Simulation summary

Formula & Symmetry & System & Method & Result \\
\hline
K$_2$SCl$_6$ & No. 12 & - & r2SCAN & theoretical band gap 2.18 eV \\
Ba$_4$N$_2$HBr & No. 166 & (0001) biaxial strain, ε = +1.5% & PET-OMat-S (machine-learned potential) & volume 28.0 Å³/atom \\
Li$_2$BaSnO$_4$ & No. 121 & - & HSE06 & theoretical band gap 4.36 eV \\
Hf$_4$Pt$_4$Zn$_3$Hg & No. 2 & - & r2SCAN & mean distance from Hg to its 12 nearest neighbours 2.959 Å \\